DFT results

HSE06 on r2SCAN geometries gives an O atom (neighbours Ga at 1.91 Å (which has 4 O), Zn at 1.97 Å (4 O), Zn at 2.04 Å (4 O), In at 2.32 Å (4 O); 3.29 Å from the defect) at an O vacancy holding one H (charge 0; as H on metal; the missing O was bonded to 1 In, 1 Ga and 1 Zn; nearest metals Zn at 2.1 Å, Ga at 2.2 Å, In at 2.3 Å, Zn at 2.8 Å and In at 3.0 Å) in reduced-density amorphous InGaZnO$_4$ (ρ = 5.24 g cm⁻³) (remark: a learned potential made the glass; this form is never the stable one in HSE06) a net s spin on the atom (in its PAW sphere) of 0.013 electrons and a net p spin on the atom (in its PAW sphere) of 0.061 electrons. LAK on r2SCAN geometries gives an In atom (neighbours O at 2.09, 2.19, 2.21, 2.28, 2.29 and 2.30 Å; nearest metal In at 3.22 Å; 4.86 Å from the defect) at an O vacancy (charge +1; the missing O was bonded to 4 In; nearest metals In at 2.1 Å, In at 2.3 Å, In at 2.4 Å, In at 2.4 Å and Zn at 3.3 Å) in amorphous indium-zinc oxide (1:1 In:Zn) (remark: a learned potential made the glass; it may ionize in a larger cell; this form is never the stable one in HSE06) a net s spin on the atom (in its PAW sphere) of 0.005 electrons, a net p spin on the atom (in its PAW sphere) of 0.002 electrons and a net d spin on the atom (in its PAW sphere) of 0.000 electrons. DFT (r2SCAN) gives an In atom (neighbours O at 2.04, 2.13, 2.22, 2.25 and 2.34 Å; nearest metal Zn at 3.11 Å; 4.52 Å from the defect) at an O vacancy (charge +1; the missing O was bonded to 2 In and 2 Zn; nearest metals Zn at 1.8 Å, Zn at 1.9 Å, In at 2.0 Å, In at 2.4 Å and Ga at 3.7 Å) in amorphous In-Ga-Zn oxide (In:Ga:Zn = 2:1:1) (remark: a learned potential made the glass; it may ionize in a larger cell; this form is never the stable one in HSE06) a net s spin on the atom (in its PAW sphere) of 0.011 electrons, a net p spin on the atom (in its PAW sphere) of 0.005 electrons and a net d spin on the atom (in its PAW sphere) of 0.001 electrons. DFT (r2SCAN) gives an O atom (neighbours Ga at 1.95 Å (which has 4 O), Zn at 2.01 Å (4 O), Zn at 2.11 Å (4 O), In at 2.21 Å (6 O); 2.56 Å from the defect) at interstitial H (charge 0; as H on metal; nearest metals Zn at 1.6 Å, Ga at 2.5 Å, Zn at 2.8 Å, Ga at 3.0 Å and In at 3.2 Å) in amorphous indium gallium zinc oxide with an atomic ratio of In:Ga:Zn = 1:3:2 (remark: a learned potential made the glass; the structure isn't a minimum in HSE06; this form is never the stable one in HSE06) a net s spin on the atom (in its PAW sphere) of 0.007 electrons and a net p spin on the atom (in its PAW sphere) of 0.127 electrons.